First-principles data

Q: What does GGA-PBE give for the (110) surface of ZnO (F-43m) (9.8 Å film)?
A: The electron affinity (EA) is 4.80 eV.
In experiments on ZnO (wurtzite, P63mc), the electron affinity is 4.35 eV.

Q: What does GGA-PBE give for a (100)-oriented CaNi2Ge2 surface (I4/mmm, tetragonal) (4.0 Å thick)?
A: The density of states within about 0.2 eV of the Fermi energy is 0.676 states/eV per atom.